crystal & space group & system & method & remark & average DOS within approximately ±0.4 eV of the Fermi level [states/eV per atom] \\
\hline
Zr4RhCu & Cmmm & - & r2SCAN & - & 0.620 \\
Sr2CoGe & R3m, rhombohedral & - & PBEsol & - & 1.025 \\
Zr2CdC & Cmcm, orthorhombic & - & r2SCAN & - & 0.404 \\
AgCu3Au3In & P-6m2 & 1 + 1 superlattice & LDA & doubtful: the k-mesh, or the interpolation on it, may be too coarse & 0.269 \\